Calculated properties

## RP-phase Sr3Ti2O7 with 4 Ca_Sr per 2 f.u., lowest arrangement found, stress-free, space group Cmc21, the ideal Ruddlesden-Popper cell's axes a ≤ b, single domain at 0 K and fixed strain
r2SCAN+rVV10 with PBEsol's Born charges and ε∞ results
remark: this method missed its lab check; a very soft mode makes the permittivity uncertain along one axis; the cell is polar, so this may be a frozen ferroelectric's response
mean static permittivity: 103
static permittivity along a: 141
static permittivity along b: 141
static permittivity along c: 28.6

## SrTiO3 perovskite, (110) film at -2% biaxial strain, space group Imma, pseudocubic axes a ≤ b, single domain at 0 K and fixed strain
DFT (LDA) results
remark: the same calculation in r2SCAN+rVV10 missed its lab check; functionals disagree over twofold along one direction; functionals disagree on whether it's polar; omits the quantum motion that keeps real SrTiO3 non-polar
mean static permittivity: 317
static permittivity normal to the film: 425
static permittivity along a: 420
static permittivity along b: 431
static permittivity along c: 101

## polar orthorhombic (Pca21) ZrO2 with Ga on 6.25% of the cation sites and Ta on 6.25% of the cation sites, stress-free, one quasi-random Zr28Ga2Ta2O64 cell
DFT-HSE06 results
mean static permittivity (at fixed strain): 26.4
static permittivity along the long axis a (at fixed strain): 20.7
static permittivity along b (at fixed strain): 29.0
static permittivity along the polar axis c (at fixed strain): 29.6

## tetragonal (P42/nmc) Hf0.5Zr0.5O2 with La on 3.12% of the cation sites and Ta on 3.12% of the cation sites, stress-free, one quasi-random Hf15Zr15LaTaO64 cell
DFT-HSE06 results
remark: the same calculation in r2SCAN+rVV10 missed its lab check; functionals disagree widely
mean static permittivity (at fixed strain): 62.9
lowest principal static permittivity (at fixed strain): 19.3
middle principal static permittivity (at fixed strain): 78.3
highest principal static permittivity (at fixed strain): 91.1

## barium-doped Hf0.5Zr0.5O2 in the polar Pca2_1 phase, Ba on 3.12% of cation sites with compensating V_O on 1.56% of O sites, (111) film, equibiaxial strain +1%, one SQS realization, cell contents Zr16Hf15BaO63
DFT-r2SCAN results
remark: not checked against measurements
mean static permittivity (at fixed strain): 25.2
static permittivity normal to the film (at fixed strain): 24.3
mean optical permittivity: 4.84
static permittivity along the long axis a (at fixed strain): 21.7
static permittivity along b (at fixed strain): 26.8
static permittivity along the polar axis c (at fixed strain): 27.0

## (Ga, Nb) co-doped monoclinic HfO2 (P21/c) with 12.5% Ga and 12.5% Nb on the cation sites, stress-free, Hf24Ga4Nb4O64 SQS supercell, one configuration
DFT-r2SCAN results
mean static permittivity (at fixed strain): 20.1
lowest principal static permittivity (at fixed strain): 16.7
middle principal static permittivity (at fixed strain): 20.8
highest principal static permittivity (at fixed strain): 22.9

## perovskite-type SrTiO3/BaZrO3 superlattice with (110) interfaces, 2 and 2 cation planes in turn, stress-free, space group P2, pseudocubic axes a ≤ b, single domain at 0 K and fixed strain
r2SCAN+rVV10 with PBEsol's Born charges and ε∞ results
remark: this method missed its lab check; the cell is polar, so this may be a frozen ferroelectric's response; its symmetry isn't settled; omits the quantum motion that keeps real SrTiO3 non-polar
mean static permittivity: 60.1
static permittivity normal to the layers: 59.9
static permittivity along a: 72.7
static permittivity along b: 75.6
static permittivity along c: 32.1

## Ba-doped tetragonal (P42/nmc) ZrO2 with Ba on 3.12% of cation sites and compensating vacancies on 1.56% of O sites, stress-free, Zr31BaO63 SQS supercell, one configuration
r2SCAN+rVV10 results
remark: this method missed its lab check; the cell is held, and may deform if free; linear only in small fields; functionals disagree widely
mean static permittivity (at fixed strain): 103.3
lowest principal static permittivity (at fixed strain): 21.1
middle principal static permittivity (at fixed strain): 84.1
highest principal static permittivity (at fixed strain): 204.8